Simulation summary

Mg2Pb2SSe3 (space group P3m1) by HSE06 => formation energy per atom -0.9 eV/atom
Sr4PdCuZn2 (space group P-6m2) by r2SCAN => near-Fermi-level density of states (DOS, window half-width ≈ 0.4 eV) 0.672 states/eV per atom
In2AgAu3Sn3 (space group P3m1), at the lattice parameters of In2CuAu3Sn3 by PBEsol => K0 93 GPa
Al5As4Sb (space group Imm2), +1.2% biaxial strain in the (001) plane by LDA => volume per atom 24 A^3/atom
WMn2InB4 (space group Pmmm) by r2SCAN => near-Fermi-level density of states (DOS, window half-width ≈ 0.2 eV) 0.400 states/eV per atom, spin polarisation of the electronic states near the Fermi level -40.86 %, largest on-site spin moment 2.268 μB
MnPdPtO6 (space group P-31c), FM by revPBE0 => largest on-site spin moment 3.080 μB
PbLaPSe (space group R3m) by HSE06 => volume per atom 29 A^3/atom
Li2BaGeO4 (space group I-42m) by PBEsol+D3(BJ) => volume per atom 13 A^3/atom